Calculated properties

Calculations on the rhombohedral Sn$_{4}$Ni$_{3}$ (10$\bar{1}$1) surface [R$\bar{3}$m] (10.5 Å thick film) with DFT-r2SCAN yield a surface energy of 1.01 J m⁻².

With PET-OMAD-S (machine-learned potential), we obtain for rhombohedral Al$_{3}$In$_{2}$P$_{3}$Sb$_{2}$ [R3m] an arithmetic mean of the Voigt and Reuss shear moduli of 26.84 GPa, a Hill-averaged Young's modulus of 70.18 GPa, a single-crystal elastic constant C11 of 96.43 GPa, a single-crystal elastic constant C12 of 43.78 GPa, a single-crystal elastic constant C13 of 36.25 GPa and a single-crystal elastic constant C33 of 122.3 GPa.

Calculations on the monoclinic Y$_{3}$Ge$_{2}$Si$_{2}$ (0 0 1) surface [C2/m] (13.4 Å thick film) with DFT-r2SCAN yield an E$_{vac}$ − E$_{F}$ of 2.94 eV.

Calculations on the orthorhombic ZnTi$_{2}$O (0 0 1) surface [Cmcm] (8.2 Å thick film) with DFT-r2SCAN yield an electronic density of states near the Fermi level (within about 0.2 eV) of 0.630 states/eV per atom.

With DFT-r2SCAN, we obtain for a substitutional indium impurity at the aluminum site (In$_{\mathrm{Al}}$) in 413 MAX phase AlTi$_{4}$N$_{3}$ (12.5% In-doped) a cell length a of 2.984 Å, a c lattice constant of 23.48 Å, a ⟨d⟩ from the doped site to its 12 NNs of 2.928 Å and a relative variation of the volume per atom of 0.576 %.

With r2SCAN+D3(BJ)+SOC, we obtain for the cubic PdPtZrMg (1 1 0) surface [F$\bar{4}$3m] (9.2 Å thick film) an E$_{vac}$ − E$_{F}$ of 4.00 eV.

With r2SCAN+D3(BJ), we obtain for the rhombohedral RhRu$_{5}$ (10$\bar{1}$0) surface [R32] (5.4 Å thick film) an electronic density of states near the Fermi level (within about 0.2 eV) of 1.510 states/eV per atom.

Calculations on monoclinic Zn$_{2}$HgMgTe$_{2}$Se$_{2}$ [C2] with DFT-PBEsol yield a hole conductivity effective mass (directional harmonic mean) of 0.208 mₑ and an excess enthalpy over a mechanical mixture of I$\bar{4}$2m MgHgZn$_{2}$Se$_{4}$ and I$\bar{4}$2m MgHgZn$_{2}$Te$_{4}$ of 7.685 meV/atom.

With r2SCAN+D3(BJ)-ATM, we obtain for a substitutional bromine impurity at the selenium site (Br$_{\mathrm{Se}}$) (site 5 of 5) in trigonal Sn$_{3}$Zr$_{2}$S$_{5}$Se$_{5}$ [P3m1] (sublattice concentration 1/15) (remark: doubtful: it includes the strain energy of another functional's geometry) a ΔE$_{sub}$ of -0.33 eV.

Calculations on the tetragonal YLa$_{4}$Mg$_{5}$ (1 1 0) surface [P4/mmm] (11.0 Å thick film) with DFT-r2SCAN yield a surface energy of 0.86 J m⁻².

With DFT-r2SCAN, we obtain for the (001) surface of WAl [Fd-3m] (10.9 Å film) an E$_{vac}$ − E$_{F}$ of 4.04 eV.

With r2SCAN+rVV10, we obtain for the (110) surface of Ag3Cu7 [P4/mmm] (4.0 Å film) a surface energy of 1.61 J m⁻².

Calculations on the tetragonal Al$_{4}$Nb$_{2}$La (1 0 0) surface [I4/mmm] (7.0 Å thick film) with DFT-HSE06 yield an E$_{vac}$ − E$_{F}$ of 4.33 eV.

With SOGGA, we obtain for TaPt3Ni [C2/c] an electronic density of states near the Fermi level (within about 0.2 eV) of 0.907 states/eV per atom.

Calculations on Au substituting for Pt (next to 12 Pt) in Pt7Pd [Fm-3m] (1 in 28) with WC yield an electronic density of states near the Fermi level (within about 0.4 eV) of 1.538 states/eV per atom.

Calculations on NbVSb4 [Cm] with GAM yield an electronic density of states near the Fermi level (within about 0.4 eV) of 0.429 states/eV per atom.

With DFT-r2SCAN, we obtain for a neutral Cu vacancy (next to 4 Cu, 4 Mo and 4 Pt) in Mo3Pt2Cu3 [P-4m2] (32-atom cell) an electronic density of states near the Fermi level (within about 0.4 eV) of 0.629 states/eV per atom.

With DFT-r2SCAN, we obtain for a neutral vacant sulfur site (Vac$_{\mathrm{S}}$) (6-fold site) in rhombohedral InAgS$_{2}$ [R3m] (simulation box of 28 atoms) an average displacement of first-nearest-neighbor atoms away from the defect site of -0.293 Å and a displacement d$_{max}$ of the most displaced host atom of 0.719 Å.

With PET-OMat-S (machine-learned potential), we obtain for cubic AlCuNiTi [F$\bar{4}$3m] a polycrystalline P-wave velocity of 6.015 km/s, an isotropic aggregate V$_{S}$ of 3.066 km/s and a Θ$_{D}$ (elastic) of 433.4 K.

With DFT-PBEsol, we obtain for the (001) surface of orthorhombic CaTiO3 [Pnma] (5.3 Å film) a calculated smallest direct gap of 3.161 eV. As measured, bulk CaTiO3 (orthorhombic perovskite, Pnma) has a smallest direct gap of 3.5 eV (Gamma-Gamma, approximate).

Calculations on Pt2Pd12CdAg [I4/mmm] with MACE-MPA-0 (machine-learned potential) yield an arithmetic mean of the Voigt and Reuss shear moduli of 49.00 GPa, a Hill-averaged Young's modulus of 132.5 GPa, a highest Γ-point phonon frequency of the simulation cell of 192.6 1/cm, a ν$_{VRH}$ of 0.352, a polycrystalline P-wave velocity of 4.167 km/s and an isotropic aggregate V$_{S}$ of 1.992 km/s.

With TASK, we obtain for hexagonal SnAg$_{2}$La [P6$_{3}$/mmc] an electronic density of states near the Fermi level (within about 0.4 eV) of 0.521 states/eV per atom.

Calculations on a substitutional titanium impurity at the indium site (Ti$_{\mathrm{In}}$) (next to 3 As and 1 P) in monoclinic Ga$_{2}$In$_{4}$PAs$_{5}$ [C2] (sublattice concentration 1/12) with DFT-PBEsol yield a ΔE$_{sub}$ of 0.13 eV.

Calculations on monoclinic SbSe$_{11}$Cl$_{6}$ [Cm] (distant dopant pair) with rVV10 (remark: doubtful: the reference from which the result counts may be unsound) yield a pair association energy (negative favors association) of -0.535 eV.